mBEEF predicts that orthorhombic TiV₂Co₆Sn₃ (space group Immm) has a total magnetic moment per atom of 0.67 μB/atom.

DFT-PBEsol predicts that tetragonal HfTaMo₂ (space group P4/mmm) has an intrinsic resistivity at 300 K of 13.1 μΩ·cm.

r²SCAN+rVV10 predicts that rhombohedral In₃PO₇ (space group R3m) has a formation energy per atom of -2.04 eV/atom.

DFT-r2SCAN predicts that cubic HfAuGa (space group F4̄3m) has a bulk modulus of 139 GPa.

MACE-MPA-0 (machine-learned potential) gives trigonal ordered Mg₀.₅Zn₀.₅O (space group P3m1) (+1.5% strain applied along the [0001] axis) an energy relative to the unstrained structure of 1.066 meV/atom and an applied uniaxial stress (σ > 0 for tension) of 1.895 GPa.

DFT-r2SCAN predicts that LaZr3 (space group P4/mmm) has a c-axis resistivity scaling figure of merit (ρ0λ) of 14.80 10⁻¹⁶ Ω m².

DFT-PBEsol predicts that monoclinic PtAu₃ (space group C2/m) (+2.4% isotropic strain within the (001) plane) has an average volume per atom of 16.6 Å^3/atom.

PET-MAD-S 1.6 (machine-learned potential) predicts that tetragonal ScRhAu₂ (space group P4/mmm) (+3% strain applied along the [110] axis) has a lowest optical phonon frequency at Γ (imaginary shown as negative) of 88.96 cm^-1.

HISS predicts that rhombohedral Ti₃Mo₃Sb₂ (space group R32) has an average volume per atom of 16.3 Å^3/atom.

DFT-PBEsol gives tetragonal SrCu₂O₂ (space group I4₁/amd) (-2% strain applied along the [001] axis) a static k value of 16.9.

DFT-PBEsol predicts that MgAu2Al (space group P4/mmm) has a single-crystal elastic constant C13 of 105.5 GPa, a single-crystal elastic constant C33 of 129.7 GPa, a single-crystal elastic constant C44 of 51.36 GPa, a Voigt-Reuss-Hill Poisson ratio ν_VRH of 0.375, a longitudinal sound velocity vl (polycrystalline) of 3.745 km s⁻¹ and an isotropic aggregate VS of 1.674 km s⁻¹.

mBEEF predicts that hexagonal FrLuTe₂ (space group P6₃/mmc) has an average volume per atom of 39.6 Å^3/atom.

DFT-PBEsol gives tetragonal Ca₄CdAs (space group P4/mmm) an average volume per atom of 31.4 Å^3/atom.

r²SCAN+rVV10 predicts that tetragonal Cu₂CdSnTe₄ (space group I4̄2m) (+0.75% strain applied along the [100] axis) has an average volume per atom of 29.8 Å^3/atom.

HISS gives triclinic AsCl₂Br (space group P1) a theoretical band gap of 3.52 eV.

PET-OMat-S+D3(BJ) (machine-learned potential) predicts that 2H-tin disulfide (under +3.6% shear between [0001] and [112̄0]) has an energy relative to the unstrained structure of 0.639 meV/atom and a shear stress component of 0.242 GPa.

DFT (LDA) gives tetragonal SrLa (space group P4/nmm) (remark: doubtful) an average Fermi velocity of 1.900 10⁵ m/s.

DFT (LDA) gives tetragonal Y₂Sc₂CSb₂ (space group I4/mmm) an average volume per atom of 21.2 Å^3/atom.

DFT-PBEsol predicts that rhombohedral MgAl₂SnO₆ (space group R3) has a formation energy per atom of -2.60 eV/atom.

DFT-HSE06 predicts that monoclinic ordered Rb₀.₅K₀.₅O (space group C2/c) has a unit-cell edge length a of 6.933 Å, a unit-cell edge length b of 7.195 Å, a c lattice constant of 6.688 Å, a mass per unit volume of 3.124 g/cm3, an average nearest-neighbor distance ⟨dNN⟩ of 2.108 Å and a conventional unit-cell parameter β of 93.82 degrees.

DFT-PBEsol gives monoclinic Cu₃In₂GaO₆ (space group C2/m) an average volume per atom of 12.7 Å^3/atom.

HSE06+D3(BJ) predicts that triclinic SAt (space group P1̄) has a theoretical min. direct gap of 2.189 eV.

DFT-r2SCAN gives orthorhombic Ta₂Mo₂CN₃ (space group Pmm2) an e-ph coupling constant of 0.663 and an electronic mean free path ℓ at room temperature of 4.696 nm.

DFT-HSE06 predicts that triclinic MoN₂F₄ (space group P1̄) (P = 1 GPa) has a largest on-site spin moment of 1.216 μ_B.